Computed values

DFT-PBEsol run on AlScN2 (space group Cm, no. 8), biaxially strained by -1.5% in the (010) plane, cell otherwise fixed finished: mh* (harmonic average over directions) = 2.708 m0
DFT-PBE run on Ca2ScVO6 (space group I4/m), -1% biaxial strain in the (001) plane (remark: doubtful) finished: mh* (harmonic average over directions) = 0.735 m0
DFT-PBE run on TlRbF4 (space group P4/mbm, no. 127) finished: mh* (harmonic average over directions) = 1.335 m0
r²SCAN+D3(BJ) run on SnHfS4 (space group P3m1, no. 156), +2.25% [1-100]/[11-20] shear strain (remark: doubtful) finished: mh* (harmonic average over directions) = 0.419 m0
DFT-PBE run on BaSrHf2O6 (space group P4/mmm), -1% uniaxial strain along [001] (remark: doubtful) finished: mh* (harmonic average over directions) = 1.211 m0
DFT (LDA) run on GeBiSbTe4, sheet, +1.5% uniaxial strain along a shortest lattice vector (remark: doubtful: the gap is so narrow that the bands may be inverted) finished: mh* (harmonic average over directions) = 0.462 m0
r²SCAN+rVV10 run on As3N5 (space group Imm2, no. 44), -1.2% equibiaxial strain in (100) finished: mh* (harmonic average over directions) = 1.392 m0, strain-induced change in total energy = 2.407 meV atom⁻¹, mean in-plane stress (negative in compression) = -2.534 GPa
DFT-PBEsol run on AlY4InN6 (space group P3m1, no. 156) finished: mh* (harmonic average over directions) = 2.191 m0
DFT-PBEsol run on HfSiC2 (space group P3m1, no. 156), uniaxially strained by -1% along [0001] finished: mh* (harmonic average over directions) = 1.244 m0, strain-induced change in total energy = 0.622 meV atom⁻¹, applied uniaxial stress (σ > 0 for tension) = -1.452 GPa
DFT-PBE run on SnCSi2O8 (space group C2) (remark: doubtful) finished: mh* (harmonic average over directions) = 3.637 m0
GFN1-xTB (tight binding) run on Mo3WS8 (space group Pmm2, no. 25) (remark: doubtful: it relaxed to a cell whose proportions differ from the given one's by over 8%) finished: mh* (harmonic average over directions) = 0.943 m0, polycrystalline shear modulus in the Voigt-Reuss-Hill approximation = 27.82 GPa, isotropic Young's modulus in the Voigt–Reuss–Hill (VRH) scheme = 71.57 GPa
DFT-PBEsol run on Na6AsPO8 (space group P23, no. 195), P = 5 GPa (remark: doubtful) finished: mh* (harmonic average over directions) = 4.085 m0
revPBE+D3(BJ) run on Rb5NaSe3 (space group P-62m) (remark: doubtful) finished: mh* (harmonic average over directions) = 0.879 m0
vdW-DF2 run on In5Cl9 (space group R-3c, no. 167), P = 3 GPa (remark: doubtful) finished: mh* (harmonic average over directions) = 1.901 m0
DFT-PBEsol run on AgTaS3 (space group R3c) finished: mh* (harmonic average over directions) = 1.029 m0
MS2 run on HfSSe, 2D form finished: mh* (harmonic average over directions) = 0.220 m0